DFT results

1. bare β-Si3N4 (10-10) surface, surface N atom (bonded to 4 Si; 1.9 Å below the adsorbate-free surface's top heavy atom; one of 2 alike) beside reacted InMe3 (split into CH3In (on N) and 2 × CH3 (on Si)), adsorbed at an areal density of 0.76/nm²: r2SCAN ΔSCF on r2SCAN+rVV10 geometries (remark: its lab check passed, but had no case like this; other products may be lower) N 1s core-level binding energy (CLBE, from the surface's pre-adsorption vacuum level, aligned to one measured peak) 403.88 eV, N 1s binding energy shift relative to the substrate peak 0.37 eV, ΔBE_initial(N 1s) vs. substrate peak 0.81 eV, relaxation contribution to the N 1s chemical shift with respect to the substrate peak -0.44 eV